Computed values

Within r2SCANh, kesterite Ag2ZnGeS4 (I-4) is found to have an ε∞ of 5.93, a lowest Γ-point optical vibrational wavenumber of 33 cm-1 and a wavenumber of the highest vibrational mode at the Brillouin zone center with TO–LO splitting of 406 cm-1.

CaHf15O31 (P1) was studied in r²SCAN, where its ε∞ equals 4.42, its lowest Γ-point optical vibrational wavenumber equals 82 cm-1, its wavenumber of the highest vibrational mode at the Brillouin zone center with TO–LO splitting equals 808 cm-1 and its mean polar phonon frequency equals 261 cm-1.

Ga3BN4 (Pmn21) was studied in r²SCAN, where its ε∞ equals 5.35, its lowest Γ-point optical vibrational wavenumber equals 153 cm-1 and its wavenumber of the highest vibrational mode at the Brillouin zone center with TO–LO splitting equals 946 cm-1.

Ba2Zr7O16 (R-3) was studied in HSE06, where its ε∞ equals 4.29, its lowest Γ-point optical vibrational wavenumber equals 96 cm-1 and its wavenumber of the highest vibrational mode at the Brillouin zone center with TO–LO splitting equals 769 cm-1.

Within r2SCAN+U, Mg3Nb2O8 (C2/c) is found to have an ε∞ of 3.92, a lowest Γ-point optical vibrational wavenumber of 109 cm-1 and a wavenumber of the highest vibrational mode at the Brillouin zone center with TO–LO splitting of 886 cm-1.

Within r2SCANh, Mg2Sn3O8 (P63mc) is found to have an ε∞ of 3.38, a lowest Γ-point optical vibrational wavenumber of 77 cm-1 and a wavenumber of the highest vibrational mode at the Brillouin zone center with TO–LO splitting of 698 cm-1.

hematite (ferric oxide) was studied in HSE06, on the structure from r2SCAN+U, where its ε∞ equals 6.10. In the lab, it shows an electronic permittivity of 7 (α, in the basal plane, 298 K, infrared-active phonon modes).

MgMnGe2O6 (R3) was studied in HSE06, on the structure from r2SCAN+U, where its ε∞ equals 3.58.

Within r2SCANh, Pb3Zn3(TeO6)(PO4)2 (P321) is found to have an ε∞ of 3.56, a lowest Γ-point optical vibrational wavenumber of 41 cm-1 and a wavenumber of the highest vibrational mode at the Brillouin zone center with TO–LO splitting of 1122 cm-1.

Within r2SCANh, Bi2MoO6 (Pca21) is found to have an ε∞ of 5.48, a lowest Γ-point optical vibrational wavenumber of 37 cm-1 and a wavenumber of the highest vibrational mode at the Brillouin zone center with TO–LO splitting of 973 cm-1.

Cu2ZnSiS4 (Pmn21) was studied in r2SCANh, where its ε∞ equals 6.14, its lowest Γ-point optical vibrational wavenumber equals 66 cm-1 and its wavenumber of the highest vibrational mode at the Brillouin zone center with TO–LO splitting equals 553 cm-1.

Sr3FeSi2O8 (Pmc21) was studied in HSE06, on the structure from r2SCAN+U, where its ε∞ equals 2.97.

Within r²SCAN, cadmium hypophosphite (C2/c) is found to have an ε∞ of 2.73.

YAgF4 (P4/mmm) was studied in PBE0, where its ε∞ equals 2.42, its lowest Γ-point optical vibrational wavenumber equals 76 cm-1 and its wavenumber of the highest vibrational mode at the Brillouin zone center with TO–LO splitting equals 441 cm-1.

Within r2SCAN0, Ba2Sn3O8 (C2/m) is found to have an ε∞ of 3.24, a lowest Γ-point optical vibrational wavenumber of 97 cm-1 and a wavenumber of the highest vibrational mode at the Brillouin zone center with TO–LO splitting of 666 cm-1.

Within HSE06, hexagonal Li2O2 (P63/mmc) is found to have an ε∞ of 2.67, a lowest Γ-point optical vibrational wavenumber of 128 cm-1 and a wavenumber of the highest vibrational mode at the Brillouin zone center with TO–LO splitting of 908 cm-1.

Within r2SCANh, double perovskite barium indium niobate is found to have an ε∞ of 4.33, a lowest Γ-point optical vibrational wavenumber of 74 cm-1 and a wavenumber of the highest vibrational mode at the Brillouin zone center with TO–LO splitting of 813 cm-1.

Cu2InGaS4 (I-4) was studied in r2SCANh, where its ε∞ equals 6.82, its lowest Γ-point optical vibrational wavenumber equals 76 cm-1 and its wavenumber of the highest vibrational mode at the Brillouin zone center with TO–LO splitting equals 375 cm-1.

CaZrV2O8 (I-4m2) was studied in r²SCAN, where its ε∞ equals 4.39, its lowest Γ-point optical vibrational wavenumber equals 88 cm-1, its wavenumber of the highest vibrational mode at the Brillouin zone center with TO–LO splitting equals 979 cm-1 and its mean polar phonon frequency equals 230 cm-1.

Within r2SCANh, BaZr6O13 (P-1) is found to have an ε∞ of 4.07, a lowest Γ-point optical vibrational wavenumber of 28 cm-1 and a wavenumber of the highest vibrational mode at the Brillouin zone center with TO–LO splitting of 807 cm-1.

Within r²SCAN, SbB3O6 (C2) is found to have an ε∞ of 3.25, a lowest Γ-point optical vibrational wavenumber of 135 cm-1 and a wavenumber of the highest vibrational mode at the Brillouin zone center with TO–LO splitting of 1530 cm-1.

Within r²SCAN, magnesium hafnate (R-3) is found to have an ε∞ of 3.71, a lowest Γ-point optical vibrational wavenumber of 131 cm-1, a wavenumber of the highest vibrational mode at the Brillouin zone center with TO–LO splitting of 718 cm-1 and a mean polar phonon frequency of 317 cm-1.

Within r2SCANh, MgZnTi2O6 (R3) is found to have an ε∞ of 4.57, a lowest Γ-point optical vibrational wavenumber of 153 cm-1 and a wavenumber of the highest vibrational mode at the Brillouin zone center with TO–LO splitting of 809 cm-1.

sodium ozonide (Imm2) was studied in HSE06, on the structure from r2SCAN+U, where its ε∞ equals 2.32.

Ba2O(SeO4) (C2/m) was studied in r2SCAN0, where its ε∞ equals 2.82, its lowest Γ-point optical vibrational wavenumber equals 45 cm-1 and its wavenumber of the highest vibrational mode at the Brillouin zone center with TO–LO splitting equals 971 cm-1.

Within r2SCAN0, LuAM (LuAM) is found to have an ε∞ of 3.23, a lowest Γ-point optical vibrational wavenumber of 64 cm-1 and a wavenumber of the highest vibrational mode at the Brillouin zone center with TO–LO splitting of 947 cm-1.

K2Sn2O3 (I213) was studied in HSEsol, where its ε∞ equals 4.49, its lowest Γ-point optical vibrational wavenumber equals 81 cm-1 and its wavenumber of the highest vibrational mode at the Brillouin zone center with TO–LO splitting equals 726 cm-1.

Within PBE0, K2SrP4O12 (I-4) is found to have an ε∞ of 2.25, a lowest Γ-point optical vibrational wavenumber of 59 cm-1 and a wavenumber of the highest vibrational mode at the Brillouin zone center with TO–LO splitting of 1347 cm-1.

ceria (CeO2) (Fm-3m) was studied in r²SCAN, where its ε∞ equals 6.93, its lowest Γ-point optical vibrational wavenumber equals 267 cm-1, its wavenumber of the highest vibrational mode at the Brillouin zone center with TO–LO splitting equals 542 cm-1 and its mean polar phonon frequency equals 267 cm-1. In experiments on it, the electronic permittivity is 5.31 (fluorite).

Cu2InBS4 (I-4) was studied in B3LYP, where its ε∞ equals 6.63, its lowest Γ-point optical vibrational wavenumber equals 71 cm-1 and its wavenumber of the highest vibrational mode at the Brillouin zone center with TO–LO splitting equals 602 cm-1.

C-type gallium metaphosphate was studied in r²SCAN, where its ε∞ equals 2.64, its lowest Γ-point optical vibrational wavenumber equals 60 cm-1, its wavenumber of the highest vibrational mode at the Brillouin zone center with TO–LO splitting equals 1340 cm-1 and its mean polar phonon frequency equals 309 cm-1.

Within HSE06, on the structure from r2SCAN, Gd3GaO6 (Cmc21) is found to have an ε∞ of 3.81.